Simulation summary

Formula  Symmetry  Functional  Result
Ba$_2$InAl  #44  r²SCAN  energy of formation -0.4 eV/atom
Sc$_2$HfPt$_2$  #127  r²SCAN  resistivity times mean free path along worst axis 18.9 ×10⁻¹⁶ Ω m²
La$_8$IrAl$_2$  #12  r²SCAN  mean Bader basin volume (La) 28.9 Å³; mean Bader basin volume (Ir) 34.3 Å³; mean Bader basin volume (Al) 35.7 Å³
Cs$_4$RbKAs$_2$  #187  r²SCAN+rVV10 shifted to the HSE06 gap  calculated onset above band gap 0.41 eV; onset of direct absorption at 10 per μm 1.47 eV; direct absorption at 589 nm 50 per μm; efficiency of an ideal solar cell 0.5 μm thick by direct absorption 12.4 %
Sr$_3$Ca$_5$Mn$_8$O$_{23}$  #6  HSE  calculated band gap 0.0 eV
C$_{15}$H$_{17}$N$_5$O$_2$  #2  r²SCAN+rVV10  hole mass (at 16° from b) 3.5 m_e; hole mass (at 13° from a) 24 m_e
C$_{12}$H$_6$O$_2$S$_2$  #14  HSE  calculated least direct gap 2.56 eV; calculated band gap with spin-orbit coupling 2.51 eV
dinickel boride (Ni$_2$B)  #140  r²SCAN  mean Bader basin volume (Ni) 9.4 Å³; mean Bader basin volume (B) 6.8 Å³
CuIn$_2$  #15  r²SCAN  interband ε2 (3 eV) 8.4; interband ε2 (5 eV) 2.9
Rh5PtGa4  P4/mmm  r²SCAN  electrons per atom (filled shells, Rh 4d) 8.4; band centre from the Fermi level (filled shells, Rh 4d) -2.90 eV; electrons per atom (filled shells, Pt 5d) 8.9; band centre from the Fermi level (filled shells, Pt 5d) -2.87 eV; electrons per atom (filled shells, Ga 4s) 1.0; band centre from the Fermi level (filled shells, Ga 4s) -8.09 eV
π-phase Cr$_3$Ni$_2$N  -  r²SCAN  states at the Fermi level per eV per atom of its element (Cr 3d) 0.64; states at the Fermi level per eV per atom of its element (Ni 3d) 0.80; states at the Fermi level per eV per atom of its element (N 2p) 0.095
Mg2Ag8Au  C2/m  r²SCAN  plasma frequency 7.32 eV; rms Fermi velocity 11.7 ×10⁵ m/s; resistivity times mean free path 11.2 ×10⁻¹⁶ Ω m²; lowest plasma frequency 7.13 eV; highest plasma frequency 7.48 eV; resistivity times mean free path along best axis 10.8 ×10⁻¹⁶ Ω m²